Simulation summary

HISS run on Mo-Al compound MoAl2 (space group I4/mmm) finished: density of states within about 0.2 eV of the Fermi level = 0.548 states/eV per atom, mean Fermi velocity = 4.147 10⁵ m/s
HSE06 run on Cu-In compound CuIn4 (space group Im-3m) finished: density of states within about 0.2 eV of the Fermi level = 0.386 states/eV per atom
HSE06 run on Nb-Pt-Rh compound Nb4Pt3Rh (space group Pmmm) finished: calculated band gap = 0.00 eV
r2SCAN run on Y-Au-Mg compound Y2AuMg (space group Fm-3m), -1% isotropic strain within the (111) plane finished: lattice constant a = 7.307 Å, density = 6.797 g/cm³, mean distance to the nearest neighbour = 3.150 Å, shortest distance from Au to its first shell of neighbours = 3.148 Å, longest distance from Au to its first shell of neighbours = 3.211 Å, strain normal to the (111) plane = 0.714 %